First-principles data

crystal	method	remark	ΔE of reaction with adsorbates at infinite separation [eV]
C₂H₅* → CH₃CH* + H* on Ru(0001)	rev-vdW-DF2	not checked against measurements	-0.45
scission of surface-bound CH₂CH(C)O into surface-bound CH₂CHO and a carbon adatom on Mo(321)	r²SCAN+rVV10//rev-vdW-DF2	not checked against measurements	-0.13